First-principles data

With HSE06, we obtain for MgTaRuCu (F$\bar{4}$3m) an electronic DOS in a window of about ±0.2 eV centered on the Fermi energy of 0.454 states/eV per atom and a Fermi-surface average of v$_F$ of 5.518 10⁵ m/s.
Calculations on Zr2TiS2Se4 (P3m1) (-1% biaxial strain in the (0001) plane) with vdW-DF3-opt1 yield an electronic DOS in a window of about ±0.2 eV centered on the Fermi energy of 0.173 states/eV per atom.
With mTASK, we obtain for Ta$_2$Co (I4/mcm) (+3% strain applied along the [110] axis) (remark: doubtful: the average over energy may be far from the value at the Fermi level itself, and can even change the other way) an electronic DOS in a window of about ±0.2 eV centered on the Fermi energy of 0.776 states/eV per atom.
Calculations on CoNiCuAl (P4mm) (using the RuNiCuAl cell parameters) with r²SCAN+rVV10 yield an electronic DOS in a window of about ±0.2 eV centered on the Fermi energy of 0.730 states/eV per atom, a Fermi-surface average of v$_F$ of 2.757 10⁵ m/s, a spin polarization near E$_F$ of -52.64 % and a maximum local spin moment of 1.931 μ_B.
Calculations on Fe3Ni5 (P4/mmm) (at 9 GPa) with r²SCAN yield an electronic DOS in a window of about ±0.2 eV centered on the Fermi energy of 0.579 states/eV per atom, a spin polarization near E$_F$ of -56.42 % and a maximum local spin moment of 2.871 μ_B.
With r²SCAN, we obtain for Co$_8$RuIr (P3m1) an electronic DOS in a window of about ±0.2 eV centered on the Fermi energy of 0.864 states/eV per atom, a spin polarization near E$_F$ of -38.30 % and a maximum local spin moment of 1.933 μ_B.
With LDA, we obtain for Ni8N (Fm-3m) (+1.5% uniaxial strain along [001]) an electronic DOS in a window of about ±0.2 eV centered on the Fermi energy of 1.427 states/eV per atom, a spin polarization near E$_F$ of -36.94 % and a maximum local spin moment of 0.568 μ_B.
Calculations on HfNiGa$_2$ (Cmcm) with r²SCAN+rVV10 yield an electronic DOS in a window of about ±0.2 eV centered on the Fermi energy of 0.422 states/eV per atom.
Calculations on Ba$_4$Pt (Pm$\bar{3}$m) with r²SCAN+rVV10 yield an electronic DOS in a window of about ±0.2 eV centered on the Fermi energy of 0.736 states/eV per atom.
With SOGGA, we obtain for ordered IrGa$_{0.2}$Al$_{0.8}$ (P4/mmm) (using the Co$_5$GaAl$_4$ cell parameters) an electronic DOS in a window of about ±0.2 eV centered on the Fermi energy of 0.198 states/eV per atom.
Calculations on Co$_3$Pd$_5$ (P4/mmm) with LDA yield an electronic DOS in a window of about ±0.2 eV centered on the Fermi energy of 1.033 states/eV per atom, a spin polarization near E$_F$ of -68.09 % and a maximum local spin moment of 1.995 μ_B.
With PBEsol, we obtain for CrRu2 (C2/m) (+2.4% biaxial strain in the (001) plane, other dimensions held) an electronic DOS in a window of about ±0.2 eV centered on the Fermi energy of 1.082 states/eV per atom, a strain energy of 29.47 meV atom⁻¹ and an average of the two in-plane principal stresses (tension taken as positive) of 15.56 GPa.